RPBE on r²SCAN geometries gives substitutional magnesium on an tantalum site in a-Ta50N32O18 (mean over sites) (remark: not checked against measurements; a learned potential made the glass; other atoms move most in some hops; sites were chosen for an easy hop of the host's atom) an energy barrier for hopping into an adjacent Ta vacancy of 0.34 eV and a ΔE_a vs Ta self-diffusion, vacancy hop (barrier difference − binding) of -1.33 eV.
r²SCAN gives substitutional rhodium on an tantalum site in a-TaB2 (mean over sites) (remark: not checked against measurements; a learned potential made the glass; sites were chosen for an easy hop of the host's atom) an energy barrier for hopping into an adjacent Ta vacancy of 0.60 eV.
RPBE on r²SCAN geometries gives substitutional copper on an tantalum site in a-Ta50C25N25 (mean over sites) (remark: not checked against measurements; a learned potential made the glass; only 2 sites gave a value; sites were chosen for an easy hop of the host's atom) an energy barrier for hopping into an adjacent Ta vacancy of 0.33 eV.
r²SCAN gives Au on Ta's site in amorphous TaC (mean over sites) (remark: not checked against measurements; a learned potential made the glass; some hops end in hardly any well; other atoms move most in some hops; some hops don't start from their lowest state; sites were chosen for an easy hop of the host's atom) an energy barrier for hopping into an adjacent Ta vacancy of 0.35 eV.
r²SCAN predicts that substitutional boron on an tantalum site in a-TaN (mean over sites) (remark: not checked against measurements; a learned potential made the glass; some hops don't start from their lowest state; sites were chosen for an easy hop of the host's atom) has an energy barrier for hopping into an adjacent Ta vacancy of 1.77 eV.
r²SCAN gives substitutional tin on an tantalum site in a-Ta50N32O18 (mean over sites) (remark: not checked against measurements; a learned potential made the glass; only 2 sites gave a value; sites were chosen for an easy hop of the host's atom) an energy barrier for hopping into an adjacent Ta vacancy of 0.97 eV and a ΔE_a vs Ta self-diffusion, vacancy hop (barrier difference − binding) of -0.92 eV.
PBEsol on r²SCAN geometries predicts that Na on Ta's site in amorphous Ru50Ta50 (mean over sites) (remark: not checked against measurements; a learned potential made the glass; only 1 site gave a value; sites were chosen for an easy hop of the host's atom) has an energy barrier for hopping into an adjacent Ta vacancy of 0.23 eV.
r²SCAN predicts that substitutional boron on an tantalum site in a-Ta50Si20N30 (mean over sites) (remark: not checked against measurements; a learned potential made the glass; sites were chosen for an easy hop of the host's atom) has an energy barrier for hopping into an adjacent Ta vacancy of 1.24 eV.
r²SCAN gives substitutional gold on an tantalum site in a-Ta50N32O18 (mean over sites) (remark: not checked against measurements; a learned potential made the glass; only 2 sites gave a value; sites were chosen for an easy hop of the host's atom) an energy barrier for hopping into an adjacent Ta vacancy of 2.09 eV.
PBEsol on r²SCAN geometries predicts that Mo on Ta's site in amorphous Ru37Ta37N26 (mean over sites) (remark: not checked against measurements; a learned potential made the glass; only 2 sites gave a value; sites were chosen for an easy hop of the host's atom) has an energy barrier for hopping into an adjacent Ta vacancy of 1.53 eV.
RPBE on r²SCAN geometries predicts that substitutional iridium on an tantalum site in a-Ta4N5 (mean over sites) (remark: not checked against measurements; a learned potential made the glass; sites were chosen for an easy hop of the host's atom) has an energy barrier for hopping into an adjacent Ta vacancy of 1.08 eV.
r²SCAN gives substitutional aluminum on an tantalum site in a-Ru50Ta50 (mean over sites) (remark: not checked against measurements; a learned potential made the glass; only 2 sites gave a value; sites were chosen for an easy hop of the host's atom) an energy barrier for hopping into an adjacent Ta vacancy of 0.47 eV.